Calculated properties

Al(MeCp)(CH3)2 adsorbed on Al-terminated D023-ZrAl3(110) by detailed balance with unit sticking on rev-vdW-DF2 (remark: this method missed its lab check on binding energies; some starts fell apart, so it may be short-lived) → log10 k_des(200 °C) in s⁻¹ 3.2, log10 k_des(300 °C) in s⁻¹ 6.0, log10 k_des(400 °C) in s⁻¹ 7.9
SiCl2I2 on the mixed cobalt/silicon-terminated CoSi2 (110) surface by detailed balance with unit sticking on optB88-vdW//rev-vdW-DF2 (remark: the same calculation in rev-vdW-DF2 missed its lab check on binding energies) → log10 k_des(200 °C) in s⁻¹ 6.5, log10 k_des(300 °C) in s⁻¹ 8.3, log10 k_des(400 °C) in s⁻¹ 9.5
C2H4 adsorbed on Al/Cu-terminated η2-CuAl(001) (axes b < c < a) by detailed balance with unit sticking on rev-vdW-DF2 (remark: this method missed its lab check on binding energies) → log10 k_des(200 °C) in s⁻¹ 2.6, log10 k_des(300 °C) in s⁻¹ 5.0, log10 k_des(400 °C) in s⁻¹ 6.7
MoO2Br surface species on tetragonal MoSi2(110) with Mo and Si in the outermost layer by detailed balance with unit sticking on RPBE//rev-vdW-DF2 (remark: the same calculation in rev-vdW-DF2 missed its lab check on binding energies) → log10 k_des(200 °C) in s⁻¹ -13.7, log10 k_des(300 °C) in s⁻¹ -8.1, log10 k_des(400 °C) in s⁻¹ -4.2
HCN on the mixed aluminum/ruthenium-terminated RuAl (110) surface by detailed balance with unit sticking on r2SCAN+rVV10//rev-vdW-DF2 (remark: the same calculation in rev-vdW-DF2 missed its lab check on binding energies; the slab's lower magnetic state isn't used) → log10 k_des(200 °C) in s⁻¹ -9.9, log10 k_des(300 °C) in s⁻¹ -5.2, log10 k_des(400 °C) in s⁻¹ -1.9
Al(Me-amd)(CH3)2 surface species on Al/Ir-terminated IrAl(110), Me-amd: N,N'-dimethylacetamidinate by detailed balance with unit sticking on r2SCAN+rVV10//rev-vdW-DF2 (remark: the same calculation in rev-vdW-DF2 missed its lab check on binding energies) → log10 k_des(200 °C) in s⁻¹ -1.8, log10 k_des(300 °C) in s⁻¹ 2.1
CH3N(CH3)CH2CHNCH3 adsorbed on Al-terminated Ni2Al3(10-11) by detailed balance with unit sticking on RPBE//rev-vdW-DF2 (remark: the same calculation in rev-vdW-DF2 missed its lab check on binding energies) → log10 k_des(200 °C) in s⁻¹ 3.8, log10 k_des(300 °C) in s⁻¹ 6.6, log10 k_des(400 °C) in s⁻¹ 8.5
NiCl2 on the Ni/Si-terminated NiSi(010) surface (b < a < c setting) by detailed balance with unit sticking on r2SCAN+rVV10//rev-vdW-DF2 (remark: the same calculation in rev-vdW-DF2 missed its lab check on binding energies; some starts fell apart, so it may be short-lived) → log10 k_des(200 °C) in s⁻¹ -21.8, log10 k_des(300 °C) in s⁻¹ -15.0, log10 k_des(400 °C) in s⁻¹ -10.3
SiCl3N(CH3)2(ads) on HfSi(210) (Si-term., b < c < a) by detailed balance with unit sticking on rev-vdW-DF2 (remark: this method missed its lab check on binding energies) → log10 k_des(200 °C) in s⁻¹ 9.4, log10 k_des(300 °C) in s⁻¹ 10.9, log10 k_des(400 °C) in s⁻¹ 12.0
H2 adsorbed on the Rh(100) surface by detailed balance with unit sticking on rev-vdW-DF2 (remark: this method missed its lab check on binding energies; some starts fell apart, so it may be short-lived) → log10 k_des(200 °C) in s⁻¹ 11.3, log10 k_des(300 °C) in s⁻¹ 11.2, log10 k_des(400 °C) in s⁻¹ 11.2
Cu(P(CH3)3)Cp adsorbed on Cu(111) by detailed balance with unit sticking on rev-vdW-DF2 (remark: this method missed its lab check on binding energies) → log10 k_des(200 °C) in s⁻¹ -0.7, log10 k_des(300 °C) in s⁻¹ 2.4, log10 k_des(400 °C) in s⁻¹ 4.5
SiH2Br2 on Si-terminated Mo5Si3(110) by detailed balance with unit sticking on optB88-vdW//rev-vdW-DF2 (remark: the same calculation in rev-vdW-DF2 missed its lab check on binding energies) → log10 k_des(200 °C) in s⁻¹ 2.4, log10 k_des(300 °C) in s⁻¹ 4.9, log10 k_des(400 °C) in s⁻¹ 6.6
H2O on the mixed hafnium/nitrogen-terminated HfN (100) surface by detailed balance with unit sticking on r2SCAN+rVV10//rev-vdW-DF2 (remark: the same calculation in rev-vdW-DF2 missed its lab check on binding energies) → log10 k_des(200 °C) in s⁻¹ 6.0, log10 k_des(300 °C) in s⁻¹ 7.5, log10 k_des(400 °C) in s⁻¹ 8.5
adsorbed Mo(PF3)6 on β-phase Mo2N(001) with a mixed Mo–N termination by detailed balance with unit sticking on optB88-vdW//rev-vdW-DF2 (remark: the same calculation in rev-vdW-DF2 missed its lab check on binding energies) → log10 k_des(200 °C) in s⁻¹ 9.4, log10 k_des(300 °C) in s⁻¹ 10.7, log10 k_des(400 °C) in s⁻¹ 11.6
TaCp(CO)4 adsorbed on N-terminated ε-TaN(10-11) by detailed balance with unit sticking on r2SCAN+rVV10//rev-vdW-DF2 (remark: the same calculation in rev-vdW-DF2 missed its lab check on binding energies) → log10 k_des(200 °C) in s⁻¹ -27.1, log10 k_des(300 °C) in s⁻¹ -18.9, log10 k_des(400 °C) in s⁻¹ -13.1
Al(CH3CH(CH2)CH3)F2 adsorbed on Al-terminated NiAl(100) by detailed balance with unit sticking on optB88-vdW//rev-vdW-DF2 (remark: the same calculation in rev-vdW-DF2 missed its lab check on binding energies) → log10 k_des(200 °C) in s⁻¹ -10.6, log10 k_des(300 °C) in s⁻¹ -5.6, log10 k_des(400 °C) in s⁻¹ -2.1
cyclo[CH(CH3)CH2CH2CH2CH2] adsorbed on Ir(100) by detailed balance with unit sticking on optB88-vdW//rev-vdW-DF2 (remark: the same calculation in rev-vdW-DF2 missed its lab check on binding energies) → log10 k_des(200 °C) in s⁻¹ 6.8, log10 k_des(300 °C) in s⁻¹ 8.5, log10 k_des(400 °C) in s⁻¹ 9.7
AlClI2 on θ-CuAl2(101), Al/Cu termination by detailed balance with unit sticking on optB88-vdW//rev-vdW-DF2 (remark: the same calculation in rev-vdW-DF2 missed its lab check on binding energies; some starts fell apart, so it may be short-lived) → log10 k_des(200 °C) in s⁻¹ -2.5, log10 k_des(300 °C) in s⁻¹ 0.8, log10 k_des(400 °C) in s⁻¹ 3.2
SiH3Br* on TiSi2(131) (C54 phase, Si/Ti termination, cell with a < b < c) by detailed balance with unit sticking on rev-vdW-DF2 (remark: this method missed its lab check on binding energies; some starts fell apart, so it may be short-lived) → log10 k_des(200 °C) in s⁻¹ -1.1, log10 k_des(300 °C) in s⁻¹ 1.9, log10 k_des(400 °C) in s⁻¹ 4.0
SiH2F2 adsorbed on Si/Ti-terminated Ti5Si3(0001) by detailed balance with unit sticking on rev-vdW-DF2 (remark: this method missed its lab check on binding energies; the program warned about an electronic state) → log10 k_des(200 °C) in s⁻¹ -7.1, log10 k_des(300 °C) in s⁻¹ -2.9, log10 k_des(400 °C) in s⁻¹ 0.1
Al(C2H5)2Cl on the mixed aluminum/scandium-terminated Al3Sc (111) surface by detailed balance with unit sticking on RPBE//rev-vdW-DF2 (remark: the same calculation in rev-vdW-DF2 missed its lab check on binding energies) → log10 k_des(200 °C) in s⁻¹ 12.4, log10 k_des(300 °C) in s⁻¹ 13.2, log10 k_des(400 °C) in s⁻¹ 13.8